AK13 gives SnGeS2Se2 (Cm) (-1% biaxial strain in the (100) plane) a harmonic mean of the directional hole effective masses of 0.964 m_e.
DFT (PBEsol) gives BaSrLuFeO6 (F-43m) a maximum local spin moment of 2.272 μB.
DFT-LDA predicts that SnPt2S2Se4 (P-3m1) has a N(E) within ~0.2 eV of EF of 0.117 states/eV per atom.
rev-vdW-DF2 gives PdN2F14 (I4/m) (+4.5% biaxial strain in the (001) plane) a strain energy of 3.048 meV atom⁻¹ and an avg. in-plane stress (+ = tension) of 0.913 GPa.